Task: estimate the r²SCAN result for Si (Fd-3m) with Mg on 0.781% of the Si sites (3.9×10²⁰ cm⁻³) (periodic array of neutral dopants, at the undoped r2SCAN lattice) (remark: not checked against measurements).
Answer: calculated change in Eg due only to the lattice strain from the dopants 0.007 eV

Q: What does HSE06 on r²SCAN geometries give for a recoiling Ga atom in hexagonal gallium mononitride (P63mc, No. 186) (wurtzite, coordinated by 4 N, 192-atom supercell at 0 K, recoil direction about 3° from [10-10] and 59° from the direction to a bonded neighbor, impact parameter 0.6 Å with the N atom 3.7 Å ahead, single trajectory at a recoil energy of 51.4 eV) (remark: not checked against measurements)?
A: The excess energy of the relaxed damaged cell over the undamaged cell is 16.48 eV.

Task: estimate the HSE06 on r²SCAN geometries result for an O atom (bonded to 1 Ga and 2 Zn; 2.58 Å from the defect) at interstitial H (charge -1; as H on metal; nearest metals Zn at 1.6 Å, Zn at 2.0 Å, Zn at 3.2 Å, Ga at 3.2 Å and Zn at 3.5 Å) in gallium zinc oxide (amorphous, 1 Ga per 1 Zn) (remark: such values missed their lab check; a learned potential made the glass; usually not the lowest form at this charge).
Answer: oxygen-17 quadrupolar coupling C_Q 5.07 MHz

Task: estimate the r²SCAN result for N on O's site next to N on O's site in rutile GeO2 (P42/mnm) (in its lowest form at each charge) (remark: not checked against measurements).
Answer: relaxation volume (charge state +2, electron reservoir at the VBM) 12.2 Å3, relaxation volume for q = +2, EF at the CBM 28.7 Å3, strain derivative of the defect formation energy, dE_f/dε, for biaxial tension in the (001) plane, q = +2, EF at the VBM -254 meV/%, lowest slope of formation energy vs. tensile strain among defect orientations, uniaxial stress along [100], charge +2, Fermi level at the valence band maximum -88 meV/% and formation energy change per unit tensile strain under [100] uniaxial stress, highest value over orientations, q = +2, EF at the valence band maximum -46 meV/%

Q: What does LC-ωPBE-D3(BJ)/SMD//B3LYP-D4 give for the aqueous reaction Si(CH3)2(OSiH3)(CH=CH2) + H3PO4 → Si(CH3)2(CH=CH2)(OP(O)(OH)2) + SiH3(OH) (undissociated molecules at 1 mol/L in pure water, no explicit solvent) (remark: checked against only a few measurements)?
A: The ΔG at 25 °C is -1.5 kJ/mol.

Task: estimate the r²SCAN+rVV10 result for the etch step F2(g) → F (on a further Ge) + F (on a further H), with the surface's Ge-Ge and Ge-H parted, which frees HF, with the surface's Ge-Ge formed (the first reaction of F2 near the Ge-Ge back bond of (*Ge)(*GeH)GeF2; once the site has reacted with 1 HF) on (110) surface of germanium with every outermost atom terminated by a single hydrogen atom (A_cell = 1.36 nm²).
Answer: ΔE_ZPE of adsorption into the pre-reaction state 0.01 eV and vibrational zero-point correction to the product energy with respect to the infinitely separated reactants 0.06 eV

Task: estimate the r²SCAN+rVV10 result for single Ga atom on unsupported 1H-phase WS2 monolayer with one substitutional O at an upper-face S site (at the highest point of the minimum-energy path through the sheet).
Answer: structural deformation energy of the sheet 7.84 eV

Q: What does r²SCAN molecular dynamics give for the recoil ejection of HfS from the surface of reconstructed bare m-HfO2 (001) doped with S on O sites (8.5 nm⁻²) (kick away from the surface along its normal, on HfS as a whole incl. bridging ligands, 2 Hf-O, 3 Hf-S and 1 S-Hf anchoring bonds, Hf 1.38 Å below the topmost atom, 1.06 nm² cell, 0 K) (remark: not checked against measurements)?
A: The estimated kinetic energy of outward center-of-mass motion of escaped HfS2 for a recoil of 15.58 eV is 0.56 eV and the estimated kinetic energy of outward center-of-mass motion of escaped HfS2 for a recoil of 20.9 eV is 5.93 eV.

Task: estimate the GGA-PBEsol result for the band of the Al-N stretch of NH2 bonded to Al (one mode per cell) at the reacting site after the step N-H* + Hf(NEtMe)4 → N-Hf(NEtMe)3* + HNEtMe on (NH2 + H)/AlN(10-10) at full coverage (one NH2 atop each surface Al, one H atop each surface N) (0.9 nm² per periodic cell) (remark: not checked against measurements; the product may have lower forms; rough, from few k-points).
Answer: sum of the two in-plane components of the infrared intensity per cell 12 km/mol

Task: estimate the transition-state theory on PBEsol with r²SCAN+rVV10's prefactor result for a single Ti adatom at a close-packed step of Ir(100) (remark: the same calculation in r2SCAN+rVV10 missed its lab check on barriers; the prefactor is assumed, and may be tenfold off).
Answer: frequency per pathway of exchange descent at the step edge at 25 °C 2.2e-13 s⁻¹, frequency per pathway of exchange descent at the step edge at 100 °C 2.5e-08 s⁻¹, frequency per pathway of exchange descent at the step edge at 250 °C 0.015 s⁻¹ and frequency per pathway of exchange descent at the step edge at 400 °C 24 s⁻¹

Task: estimate the HSE06+D3(BJ)//r²SCAN+rVV10 result for Mo_4 on bare Si(100)-p(2×2) with tilted (buckled) dimers (most stable configuration found, no reaction with the surface) (remark: the same calculation in r2SCAN+rVV10 missed its lab check; an atom lies within the surface; the intact adatom is only metastable; a much lower form may have been missed; rests on an intact structure that is metastable against reacting with the surface; the program warned about an electronic state; the flat form isn't level).
Answer: energy gain per atom on clustering of isolated adatoms (positive if clustering is favourable) 0.88 eV

Task: estimate the finite-field PBEsol result for those unreacted O-H bonds that were held in place (3 per cell) around the step O-H* + SiPh(OMe)3 → O-SiPh(OMe)2* + MeOH on α-cristobalite SiO2(101) slab bearing 4.9 single silanols (≡Si-OH) per square nanometer of surface (1.6 nm² per periodic cell) (remark: not checked against measurements; another conformer than in r2SCAN+rVV10; each bond is taken as a local mode).
Answer: pre-reaction IR intensity summed over their stretching modes, with the field perpendicular to the surface 23 km/mol

Q: What does r²SCAN give for the (21-31) twin boundary of hexagonal close-packed Ti (remark: not checked against measurements)?
A: The bulk cleavage energy on the grain boundary planes is 4.08 J/m^2.

Task: estimate the HSE06 on r²SCAN geometries result for an O atom (bonded to 2 Ga and 1 Zn; 3.76 Å from the defect) at interstitial H (charge -1; as a hydroxyl; nearest metals Zn at 2.4 Å, Ga at 2.4 Å, Ga at 2.4 Å, Zn at 2.5 Å and Ga at 2.6 Å) in amorphous Ga-Zn oxide (Ga:Zn = 2:1) (remark: such values missed their lab check; a learned potential made the glass; metals trap two of the electrons; includes a lasting rearrangement of the glass).
Answer: oxygen-17 quadrupolar coupling C_Q 5.13 MHz

Q: What does r²SCAN give for an In atom (with a share of the trapped electrons; neighbours O at 2.14, 2.29, 2.37 and 2.49 Å; H at 2.03 Å; nearest metal Ga at 2.77 Å; 1.65 Å from the defect) at an O vacancy holding one H (charge -1; as H on metal; the missing O was bonded to 1 In and 2 Ga; nearest metals In at 1.7 Å, Ga at 1.9 Å, Ga at 2.4 Å, In at 3.2 Å and Ga at 3.4 Å) in amorphous In-Ga oxide (In:Ga = 2:1) (remark: a learned potential made the glass; it may ionize in a larger cell; metals trap two of the electrons, and in HSE06 such forms are almost never as stable as charge +1)?
A: The s-electron gain inside the atomic sphere vs. the same atom with no defect is 0.13.

Q: What does HSE give for N on the O site near the a-SiO2/a-InGaZnO4 heterointerface (interface model 2) (a-InGaZnO4 side of interface 1, d = 1.5 Å) (remark: one site in one model; the defect moves or rebonds away from this site; includes a wider rearrangement of the stack; a lower state of another sort isn't counted; an unsure charge correction; this method missed its lab check)?
A: The (+5/+4) charge transition level above the VBM of amorphous InGaZnO4 is 1.48 eV.

Q: What does G0W0@r²SCAN + r²SCAN+rVV10 relaxation energies give for a Sb-on-Zn substitution in tetragonal ordered Mg0.5Zn0.5Se (P-4m2, No. 115) (alloy with an ordered atomic arrangement) (remark: the host's gap may be too narrow; not converged with the cell's size; not checked against measurements)?
A: The transition level ε(2+/+) measured from the VBM is 0.71 eV, the transition level ε(+/0) measured from the VBM is 2.38 eV and the transition level ε(0/-) measured from the VBM is 2.89 eV.

Task: estimate the r²SCAN result for oxygen atom occupying an interstitial hole at the Σ3 (112)[1-10] symmetric tilt CSL boundary in CsCl-structure IrAl (solute coverage of one atom per 0.88 nm²) (remark: not checked against measurements).
Answer: ground-state-site segregation energy from an interstitial site in bulk IrAl (negative if energetically favourable) -1.87 eV

Task: estimate the TASK on r²SCAN+rVV10 geometries result for a ferroelectric o-phase (Pca21) HfO2 (111) layer between two grounded Ru (0001) contacts (6 cation planes thick, hcp Ru strained to fit the film, abrupt single-domain model, polarization counted from cubic fluorite, with 1/2 O added for each outermost cation at its top interface, at the bottom electrode) (remark: the same calculation in r2SCAN+rVV10 missed its lab check; includes any change in the interface's bonding).
Answer: ΔΦB for electrons (P away from electrode − P toward electrode) -0.13 eV

Task: estimate the r²SCAN + T-matrix and Boltzmann transport result for a Ti-on-Ga substitution in zinc-blende gallium monoarsenide (F-43m, No. 216) (neutral charge state, 1 unpaired electron, defect concentration 1 × 10²⁰ cm⁻³) (remark: this method missed its lab check; leaves out scattering by the defect's spin or reorientation).
Answer: phononic thermal conductivity kph at 200 K 38.2 W/m-K, phononic thermal conductivity kph at 400 K 21.3 W/m-K and phononic thermal conductivity kph at 600 K 14.6 W/m-K

Q: What does r²SCAN give for an O atom (bonded to 4 In at 2.14 to 2.29 Å) (the lower in coupling of 2 such) in am-In2O3 (quenched structure 5, no defects) (remark: such values missed their lab check; a learned potential made the glass)?
A: The oxygen-17 quadrupolar coupling C_Q is -0.53 MHz and the asymmetry parameter of the nuclear quadrupole interaction is 0.40.

Q: What does HSE06 on r²SCAN geometries give for interstitial Al at the C core of the Lomer edge dislocation in cubic carborundum (F-43m, No. 216) (Burgers vector 1/2⟨110⟩, line along ⟨110⟩, glide plane (001), core structure: 5/7 ring, one defect per 12.3 Å of line) (remark: the same calculation in r2SCAN missed its lab check in Si; the crystal between the cell's cores is strongly sheared)?
A: The segregation energy to the dislocation with EF at VBM + 0.34 eV, sign chosen so that positive means attraction is 2.11 eV and the segregation energy to the dislocation with EF at VBM + 2.18 eV, sign chosen so that positive means attraction is 5.34 eV.

Task: estimate the optB88-vdW//rev-vdW-DF2 result for the bond-breaking step that turns adsorbed CHCHCHCHC into adsorbed CCHCHCHC plus hydrogen adatom on Al/Ru-terminated RuAl(110) (remark: the same calculation in rev-vdW-DF2 missed its lab check).
Answer: activation energy from the adsorbed reactant 0.03 eV

Task: estimate the RPBE//rev-vdW-DF2 result for the reaction Ni(Me-amd)2(g) + 7 CH3CH(CH3)OH(g) → Ni(s) + 7 CH3C(CH3)O(g) + 2 N2(g) + 8 CH4(g) (Me-amd: N,N'-dimethylacetamidinate) (remark: this method missed its lab check, putting depositions too far uphill).
Answer: E_elec(products) − E_elec(reactants) -4.75 eV, free energy change of the reaction at 200 °C, 1 bar of each gas -12.35 eV, free energy change of the reaction at 300 °C, 1 bar of each gas -13.71 eV and free energy change of the reaction at 400 °C, 1 bar of each gas -15.06 eV

Task: estimate the PBEsol ΔSCF on r²SCAN+rVV10 geometries result for an N atom (in H3N2; bonded to H and N, and to 2 Cu of the surface) of the adsorbed product of the step N2H4 → NHNH2* + H* (N2H4 dissociates at a bond to H) on adsorbate-free Cu (100) facet (θ = 0.99 nm⁻²) (remark: the product may have lower forms).
Answer: binding energy of the N 1s photoemission line (zero at the Fermi level, calibrated using one measured line) 398.86 eV

Task: estimate the LAK on r²SCAN geometries result for an O atom (bonded to 1 In, 1 Ga and 1 Zn; 3.54 Å from the defect) at interstitial H (charge -1; as a hydroxyl; nearest metals Zn at 2.2 Å, In at 2.4 Å, Zn at 2.4 Å, Zn at 2.7 Å and Zn at 3.0 Å) in amorphous In-Ga-Zn oxide (In:Ga:Zn = 1:1:2) (remark: such values missed their lab check; a learned potential made the glass; it may ionize in a larger cell; metals trap two of the electrons, and in HSE06 such forms are almost never as stable as charge +1).
Answer: oxygen-17 quadrupolar coupling C_Q 4.08 MHz

Q: What does harmonic transition-state theory on rev-vdW-DF2 give for the elementary step cyclo[CH2CHCHCH2CHCHCHCH]* + O* -> cyclo[CH2CHCHCHCHCHCHCH]* + OH* on the Rh(100) surface (remark: this method missed its lab check on barriers)?
A: The log10 of the forward rate coefficient in s⁻¹ per surface site at 200 °C, for unit coverages of the reactants is 2.0, the log10 of the forward rate coefficient in s⁻¹ per surface site at 300 °C, for unit coverages of the reactants is 3.8, the log10 of the forward rate coefficient in s⁻¹ per surface site at 400 °C, for unit coverages of the reactants is 5.1 and the log10 of the backward rate constant in site⁻¹ s⁻¹ at 300 °C and unit coverages is -0.3.

Q: What does DD-RSH-CAM give for a Mn interstitial defect in c-boron nitride (remark: a lower state may be missing; this method missed its lab check on levels)?
A: The photoluminescence linewidth at 300 K for recombination of a conduction-band electron with the defect in charge state +2 is 0.70 eV.

Q: What does r²SCAN give for Bi on Y's site in cubic Y2O3 (Ia-3) (on the Y site with 6 O neighbours at a mean 2.28 Å, net spin 1 μB at charge +1 and 0 μB at charge 0) (remark: one charge is never the lowest (negative U); such values missed their lab check)?
A: The Franck–Condon relaxation energy in charge state +1 after a vertical transition from charge state 0 is 0.86 eV, the mean number of phonons emitted (Huang–Rhys factor) on relaxing in charge state +1 from the charge 0 geometry is 15, the accepting-mode phonon energy ħΩ for charge state +1, along the +1/0 configuration coordinate is 51 meV, the Franck–Condon relaxation energy in charge state 0 after a vertical transition from charge state +1 is 0.97 eV, the mean number of phonons emitted (Huang–Rhys factor) on relaxing in charge state 0 from the charge +1 geometry is 17 and the accepting-mode phonon energy ħΩ for charge state 0, along the +1/0 configuration coordinate is 52 meV.

Q: What does G0W0@ωB97X-D3(BJ)//ωB97X-D3(BJ) give for gaseous F2 (name: fluorine)?
A: The EB of occupied level 1 (numbered from the HOMO, degenerate levels grouped) is 15.8 eV and the EB of occupied level 2 (numbered from the HOMO, degenerate levels grouped) is 19.6 eV.

Q: What does HSE06 on r²SCAN geometries give for a Ga atom (neighbours O at 1.82, 1.82, 1.88 and 1.89 Å; nearest metal Ga at 2.93 Å; 3.99 Å from the defect) at an O vacancy holding one H (charge 0; as H on metal; the missing O was bonded to 1 In, 1 Ga and 1 Zn; nearest metals In at 2.1 Å, Zn at 2.1 Å, Ga at 3.0 Å, Ga at 3.5 Å and Zn at 3.7 Å) in underdense amorphous InGaZnO4 of density 4.75 g/cm³ (remark: a learned potential made the glass; this form is never the stable one in HSE06)?
A: The s-projected atomic spin population (PAW sphere) is 0.001 electrons, the p contribution to the atom's net spin in its projector augmented-wave (PAW) sphere is 0.001 electrons and the local d spin magnetization in the PAW sphere is 0.001 electrons.

Task: estimate the HSE result for Mn on In's site in zinc-blende InP (F-43m) (charge -1, spin 5/2, about Td symmetry, nucleus: P with 4 In at 2.56 Å, 10.55 Å from the atom with the most spin, mean of 12 alike) (remark: the isotropic part lacks core polarization).
Answer: isotropic ³¹P hyperfine coupling constant 0.61 MHz and ³¹P anisotropic hyperfine coupling constant b (A∥ = a + 2b) 0.06 MHz